Calculated properties

Q: What does PBEsol ΔSCF on r2SCAN+rVV10 geometries give for an N atom (in C6H6N; bonded to H and C, and to C of the surface; accepting an H bond from O, donating an H bond to O) of reacted aniline (split into C7H9N (with CH3 from the slab, with no bond to the surface) and H (on O)) on α-cristobalite SiO2(101) with 4.9 OCH3 per nm² (coverage 0.61 per nm²) (remark: not checked against measurements; other products may be lower)?
A: The N 1s core-level shift (CLS) referenced to N bonded to 2 H and C in a free aniline molecule is -1.26 eV.

Q: What does RPBE//rev-vdW-DF2 give for Ti(CH3)Cl3 on Al-terminated Al3Ti(110) with 3.6 preadsorbed CH3CH(CH2)CH3 per nm² (periodic surface cell of 1.4 square nanometres) (remark: the same calculation in rev-vdW-DF2 missed its lab check on clean surfaces; it binds differently on the clean surface)?
A: The shift in adsorption energy vs. the clean surface (positive if weaker) is 1.23 eV.

Task: estimate the G0W0@ωB97X-D3(BJ)//ωB97X-D3(BJ) result for gaseous SnMe(CF3) (name: methyl(trifluoromethyl)tin) (remark: not checked against measurements).
Answer: E_B of occupied level 8 (numbered from the HOMO, degenerate levels grouped) 16.2 eV, E_B of occupied level 9 (numbered from the HOMO, degenerate levels grouped) 18.7 eV, E_B of occupied level 10 (numbered from the HOMO, degenerate levels grouped) 19.2 eV, E_B of occupied level 11 (numbered from the HOMO, degenerate levels grouped) 22.5 eV, E_B of occupied level 12 (numbered from the HOMO, degenerate levels grouped) 22.6 eV and E_B of occupied level 13 (numbered from the HOMO, degenerate levels grouped) 37.2 eV

Task: estimate the r2SCAN+rVV10 on rescaled rev-vdW-DF2 geometries result for Sc in place of one Ir atom 4.4 Å below the Al/Ir-terminated IrAl(110) surface (remark: the same calculation in rev-vdW-DF2 missed its lab check on pure metals).
Answer: substitution energy E_sub (Sc on the Ir site, elemental solid reference states) 1.55 eV

Q: What does transition-state theory on rev-vdW-DF2 give for a single Mo adatom on graphene under 3% of biaxial tension (remark: the same calculation in r2SCAN+rVV10 missed its lab check on barriers; assumes that the spin changes freely along the path; functionals disagree on its spin; the prefactor is assumed, and may be tenfold off)?
A: The hop frequency per pathway in the easiest direction at 25 °C is 2.1e+06 s⁻¹, the hop frequency per pathway in the easiest direction at 100 °C is 5.2e+07 s⁻¹, the hop frequency per pathway in the easiest direction at 250 °C is 2.2e+09 s⁻¹ and the hop frequency per pathway in the easiest direction at 400 °C is 1.9e+10 s⁻¹.

Q: What does r2SCAN+rVV10//rev-vdW-DF2 give for Me-amd adsorbed on Ru(10-15) precovered with 23.6 B per nm² (1.69 nm² cell, Me-amd: N,N'-dimethylacetamidinate) (remark: the same calculation in rev-vdW-DF2 missed its lab check on clean surfaces; the search may have missed a lower arrangement of the layer)?
A: The reaction energy to form it from the gases CH4, NH3 and H2 is 1.75 eV.

Task: estimate the r2SCAN+rVV10 result for a V monomer on Cu(110) (remark: this method missed its lab check on metal adatoms; one such structure, met by chance).
Answer: adsorption energy from the isolated gas-phase atom, surface-incorporated or rearranged configuration -3.705 eV

Task: estimate the r2SCAN+rVV10 result for a Ru atom (bonded to 4 O) of intact adsorbed RuO4 on non-crystalline Al2O3 carrying 7.2 fluorine atoms per nm² of surface (areal coverage of 0.90 per square nanometer) (remark: one small patch, and a learned potential made the glass; the surface is metastable, as it has a lower form).
Answer: shortest Ru-O bond distance 1.67 Å, longest Ru–O bond 1.73 Å and height above the topmost non-hydrogen atom of the adsorbate-free surface 1.1 Å